First-principles data

## N2H4/AlN(10-10) adsorption system with a bare substrate, non-dissociative adsorption, θ = 1.08 nm⁻²
RPBE-D3//r2SCAN+rVV10 results
remark: not checked against measurements
Ead (negative values indicate attraction to the surface): -2.38 eV

## amorphous In-Ga-Zn-O (In:Ga:Zn = 5:1:6), Zn atom (bonded to 4 O; 3.52 Å from the defect) at an O vacancy (charge +2; the missing O was bonded to 1 In, 1 Ga and 2 Zn; nearest metals In at 2.2 Å, Zn at 2.6 Å, Zn at 2.8 Å, Ga at 2.9 Å and Zn at 3.0 Å)
r2SCAN results
remark: such values missed their lab check; a learned potential made the glass; the structure isn't a minimum in HSE06
⁶⁷Zn quadrupolar coupling constant C_Q: 32.8 MHz
quadrupole asymmetry parameter η: 0.34

## gas-phase electron-impact dissociative ionization e + ZrOF → ZrF⁺ + O + 2e
B2GP-PLYP-D3(BJ)//ωB97X-D3(BJ) results
remark: not checked against measurements
thermochemical threshold at 0 K: 14.54 eV

## the gas-phase reaction PI → P + I
a collision-limit estimate on ωB97M-V//PBE0-D3(BJ) results
remark: not checked against measurements
log₁₀ of the upper-bound high-pressure-limit rate coefficient in s⁻¹ at 200 °C: -8.1
log₁₀ of the upper-bound high-pressure-limit rate coefficient in s⁻¹ at 300 °C: -4.2
log₁₀ of the upper-bound high-pressure-limit rate coefficient in s⁻¹ at 400 °C: -1.4

## dissociation of TiClI⁻ into TiI and Cl⁻ in the gas phase
ωB97M-V//ωB97X-D3(BJ) results
remark: not checked against measurements; a ground state's spin is unsure
dissociation energy D_0: 2.87 eV

## the aqueous reaction SiF3(NHSiH3) + NH2OH → SiF3(ONH2) + SiH3(NH2), undissociated molecules at 1 mol/L in pure water, no explicit solvent
DLPNO-CCSD(T)/CBS//B3LYP-D4 plus ωB97M-V/SMD solvation results
remark: checked against only a few measurements
reaction Gibbs energy ΔrG at 25 °C: -13.8 kJ/mol

## the gas-phase dissociation SiI(OMe) → Si(OMe) + I
PBE0-D3(BJ)//ωB97X-D3(BJ) results
remark: not checked against measurements
energy required to break the bond at T = 0 K: 3.19 eV

## Al3Y (P63/mmc), interstitial Al
r2SCAN + transition-state theory with r2SCAN vibrations results
remark: this method missed its lab check on diffusion in compounds
lg D of the migrating defect in the [001] direction (c axis), D in cm² s⁻¹, 300 °C: -5.6

## reaction MoO(OH)* + H* → MoO* + H2O* on the Mo(110) surface
harmonic transition-state theory on rev-vdW-DF2 results
remark: this method missed its lab check on barriers; the saddle is only one stage's, and another may be higher; DFT didn't follow the whole path
log10 of the forward rate constant in s⁻¹ at 200 °C, per site at unit coverages: -7.2
log10 of the forward rate constant in s⁻¹ at 300 °C, per site at unit coverages: -3.5
log10 of the forward rate constant in s⁻¹ at 400 °C, per site at unit coverages: -0.9
log10 of the site-normalized backward rate constant in s⁻¹ at unit coverages, 300 °C: 10.1

## reaction Ir(MeCp)(chd)* → Ir(cyclo[C(CH2)CHCHCHCH])(chd)* + H* on Ir(111) precovered with 5.0 O per nm², 1.61 nm² cell, chd: 1,3-cyclohexadiene
optB88-vdW//rev-vdW-DF2 results
remark: the same calculation in rev-vdW-DF2 missed its lab check on clean surfaces' barriers; any barrier to entering the layer is left out
apparent activation energy relative to the gas-phase reactant: -0.59 eV

## elementary step CH3* → CH2* + H* over Ru(0001) in the presence of 6.9 preadsorbed CH3 species per nm², 1.02 nm² surface supercell
harmonic transition-state theory on optB88-vdW//rev-vdW-DF2 results
remark: the same calculation in rev-vdW-DF2 missed its lab check on clean surfaces' barriers
base-10 logarithm of the forward reaction rate constant in s⁻¹ at 200 °C: 6.6
base-10 logarithm of the forward reaction rate constant in s⁻¹ at 300 °C: 7.7
base-10 logarithm of the forward reaction rate constant in s⁻¹ at 400 °C: 8.5
log10 of the site-normalized backward rate constant in s⁻¹ at unit coverages, 300 °C: 10.9

## AlAs, O_i diffusion, path: the lowest for long-range travel, charge -2
r2SCAN results
remark: not checked against measurements
barrier height for migration: 2.48 eV

## gas-phase reaction Pt(EtCp)Me3 → Pt(EtCp)Me2 + Me
a collision-limit estimate on ωB97M(2)//PBE0-D3(BJ) results
remark: not checked against measurements
log₁₀ of the upper-bound high-pressure-limit rate coefficient in s⁻¹ at 200 °C: -6.2
log₁₀ of the upper-bound high-pressure-limit rate coefficient in s⁻¹ at 300 °C: -1.8
log₁₀ of the upper-bound high-pressure-limit rate coefficient in s⁻¹ at 400 °C: 1.3

## N on O's site in amorphous In-Zn oxide (In:Zn = 1:1), at an O site originally bonded to Zn at 1.92 Å, Zn at 1.96 Å, Zn at 2.04 Å, In at 2.21 Å
r2SCAN results
remark: a learned potential made the glass; not checked against measurements, and a related check on crystals missed; one site in one model; in a larger cell the conduction band may take its electrons
O-vacancy filling reaction energy vs. ½N2 (q_empty = 0, q_filled = -1, EF at CBM, favorable below zero): 1.07 eV
O-vacancy filling reaction energy vs. ½N2 (q_empty = +2, q_filled = -1, EF at CBM, favorable below zero): 2.17 eV

## 2H-MoS2 (P63/mmc), Hf on Mo's site
r2SCAN+rVV10 with HSE06 band edges results
highest thermodynamically stable charge state: 0.00 e
lowest stable net charge: -2 e

## hydroxylated monoclinic HfO2(-111) with 2.3 terminal OH, 2.3 bridging OH and 2.3 H2O per nm², etch step *Hf + *OH + HF(g) → *Hf-F + H2O(g) (HF turning OH into H2O), surface unit cell of 1.31 nm²
ωB97M-V//r2SCAN+rVV10 results
remark: not checked against measurements; a better way to the gas may need less
overall barrier including desorption (largest rise from any state to a later one): 1.12 eV